Computed values

Within HSE, an extra carbon atom in an interstitial position near the SiO2/SiC(1-100) boundary (4H polytype) (0.9 Å into the 4H-SiC from interface 1, bonded to 3 C at charge +2, bonded to 3 C + 1 Si at charge -4) (remark: one site in one model; the defect moves or rebonds away from this site; this method missed its lab check) is found to have a 29Si isotropic hyperfine interaction at the main spin-bearing atom, charge state +1 of -995.3 MHz.
an O vacancy near the Si(001)/SiO2 boundary (model no. 2) (a-SiO2 side, 0.2 Å from interface 1, site with 2 Si nearest neighbors) was studied in HSE (remark: one site in one model; this method missed its lab check), where its 29Si isotropic hyperfine interaction at the main spin-bearing atom, charge state +1 equals -265.5 MHz.
Si4O5N2/Si(001) interface with a nearby nitrogen vacancy (a-Si4O5N2 side, 1.7 Å from interface 1, site with 3 Si nearest neighbors) was studied in HSE (remark: one site in one model; this method missed its lab check), where its 29Si isotropic hyperfine interaction at the main spin-bearing atom, charge state 0 equals -790.9 MHz.
an O vacancy near the interface of HfO2/SiO2 on Si(001) (2.6 Å into the amorphous SiO2 from interface 3, the second interface of SiO2 with HfO2, at a site bonded to 1 Hf + 1 Si) was studied in HSE (remark: one site in one model; this method missed its lab check), where its 29Si isotropic hyperfine interaction at the main spin-bearing atom, charge state +1 equals -645.3 MHz.